Calculated properties

CsPo (space group Pbam); DFT-HSE06; calculated band gap 1.34 eV
Cu$_{2}$HgAl$_{2}$S$_{5}$ (space group P1), ordered Cm structure with 68% unlike-atom pairs; DFT-HSE06; calculated band gap 1.69 eV
K$_{2}$SnAs$_{2}$ (space group Ibam); DSH; calculated band gap 1.92 eV
CoPtPd2Si5 (space group P3m1), +1.5% uniaxial strain along [0001]; HSEsol+SOC; calculated band gap 0.00 eV
NiGaSe$_{2}$ (space group Amm2); DFT-PBEsol; calculated band gap 0.00 eV
LiNbO2 (space group P63/mmc), -3% uniaxial strain along [1-100]; rSCAN; calculated band gap 1.66 eV
BaSrPt$_{2}$Pb$_{6}$ (space group Amm2), in the BaSrPt$_{2}$Sn$_{6}$ lattice; HSEsol; calculated band gap 0.00 eV
Ca$_{4}$V$_{3}$O$_{10}$ (space group I4/mmm), in the Sr$_{4}$V$_{3}$O$_{10}$ lattice; DFT-r2SCAN; calculated band gap 0.00 eV
Ti2CrCoPt2Al2 (space group Pmmm), +0.75% uniaxial strain along [100]; DFT-r2SCAN (remark: doubtful); calculated band gap 0.00 eV
Zn2OCl2 (space group Fddd), +1.5% uniaxial strain along [001], other dimensions held; DFT-HSE06; calculated band gap 3.86 eV
CsLiTeBr$_{4}$Cl$_{2}$ (space group C2), under 8 GPa pressure; DFT-HSE06; calculated band gap 2.80 eV
C14H18Br2At2N2 (space group P-1); DFT-HSE06; calculated band gap 3.53 eV